| compound | symmetry | experimental value | functional | result |
|---|---|---|---|---|
| Mg<sub>2</sub>Si<sub>2</sub>As<sub>3</sub>P | C2 | - | r2SCAN | density 3.29 g/cm³; energy above competing phases 2 meV/atom |
| Ag<sub>4</sub>HgSi<sub>2</sub>S<sub>7</sub> | Cc | - | r2SCAN | density 4.97 g/cm³; energy above competing phases 3 meV/atom; cohesive energy 3.44 eV/atom |
| FeIn<sub>24</sub>Si<sub>11</sub>S<sub>36</sub> | P1 | - | r2SCAN+rVV10 | density 3.95 g/cm³; energy above competing phases 112 meV/atom; cohesive energy 3.78 eV/atom |
| Fe<sub>14</sub>GaGe | P4/mmm | - | r2SCAN | density 7.89 g/cm³; energy above competing phases 64 meV/atom; cohesive energy 4.50 eV/atom; states at Fermi level 0.51 per eV per atom |
| Nb<sub>4</sub>ZnGaC<sub>2</sub> | P-6m2 | - | r2SCAN | density 7.59 g/cm³; energy above competing phases 45 meV/atom; cohesive energy 6.18 eV/atom; states at Fermi level 0.37 per eV per atom |
| RbAu<sub>3</sub>Ga<sub>2</sub> | Pnma | - | r2SCAN | density 10.17 g/cm³; energy above competing phases -22 meV/atom; cohesive energy 3.14 eV/atom; states at Fermi level 0.28 per eV per atom |
| CsB<sub>3</sub>O<sub>5</sub> | P2<sub>1</sub>2<sub>1</sub>2<sub>1</sub> | density 3.357 g/cm³ (single crystal, calculated from X-ray cell) | r2SCAN | density 3.22 g/cm³; energy above competing phases 6 meV/atom; cohesive energy 6.30 eV/atom |
| Ti<sub>6</sub>In<sub>2</sub>O | C2/m | - | r2SCAN | density 6.03 g/cm³; energy above competing phases -27 meV/atom; cohesive energy 4.81 eV/atom; states at Fermi level 0.47 per eV per atom |
| In<sub>2</sub>BiAs | P-4m2 | - | r2SCAN+rVV10 | density 6.51 g/cm³; energy above competing phases 45 meV/atom; cohesive energy 2.88 eV/atom; states at Fermi level 0.01 per eV per atom |
| U<sub>2</sub>Fe<sub>2</sub>Sn | P4/mbm | - | r2SCAN | density 12.31 g/cm³; energy above competing phases 94 meV/atom; cohesive energy 4.71 eV/atom |
| Hf<sub>2</sub>In<sub>2</sub>AlC<sub>4</sub> | P6<sub>3</sub>/mmc | - | r2SCAN | density 8.77 g/cm³; cohesive energy 5.79 eV/atom; states at Fermi level 0.208 per eV per atom |
| GdHfRh<sub>2</sub> | P4/mmm | - | r2SCAN | density 11.97 g/cm³; energy above competing phases 7 meV/atom; cohesive energy 6.19 eV/atom; states at Fermi level 0.68 per eV per atom |
| Ti2Ge3Si | C2221 | - | PBEsol | density 6.28 g/cm³; energy above competing phases 14 meV/atom; states at Fermi level 0.38 per eV per atom |
| PtZnSn | F-43m | - | r2SCAN | density 10.75 g/cm³; energy above competing phases 8 meV/atom; cohesive energy 3.96 eV/atom; states at Fermi level 0.36 per eV per atom |
| Li6Mn2O7 | C2/c | - | r2SCAN+U | density 3.46 g/cm³; energy above competing phases 54 meV/atom |
| Ti<sub>4</sub>MoIr<sub>3</sub> | I4/mmm | - | r2SCAN | density 12.01 g/cm³; energy above competing phases -16 meV/atom; cohesive energy 6.58 eV/atom; states at Fermi level 0.51 per eV per atom |
| CdSn<sub>3</sub>Nb<sub>2</sub>O<sub>9</sub> | Cm | - | r2SCAN | density 5.70 g/cm³; energy above competing phases 89 meV/atom; cohesive energy 5.29 eV/atom |
| Ag<sub>8</sub>Hg<sub>3</sub>Ge<sub>4</sub>OsTe<sub>8</sub>S<sub>8</sub> | P1 | - | r2SCANh | density 6.27 g/cm³; energy above competing phases 132 meV/atom |
| AgCu<sub>2</sub>SbS<sub>4</sub> | I-42m | - | r2SCAN | density 4.84 g/cm³; energy above competing phases 19 meV/atom; cohesive energy 3.38 eV/atom |
| GaSb<sub>24</sub>As<sub>7</sub>S<sub>48</sub> | Cm | - | r2SCAN+D4 | density 4.26 g/cm³; energy above competing phases 24 meV/atom |
| TaPt<sub>6</sub>Zn | P4/mmm | - | PBEsol | density 19.67 g/cm³; energy above competing phases -48 meV/atom; states at Fermi level 0.51 per eV per atom |
| ZrMnNi | Amm2 | - | r2SCAN | density 7.45 g/cm³; energy above competing phases 29 meV/atom; cohesive energy 4.82 eV/atom; states at Fermi level 0.61 per eV per atom |
| SrGa<sub>2</sub>O<sub>4</sub> | Pnma | - | r2SCAN | density 6.28 g/cm³; cohesive energy 5.05 eV/atom |
| BaIrO<sub>2</sub> | Cmcm | - | r2SCAN | density 8.69 g/cm³; energy above competing phases 111 meV/atom; cohesive energy 5.47 eV/atom; states at Fermi level 0.25 per eV per atom |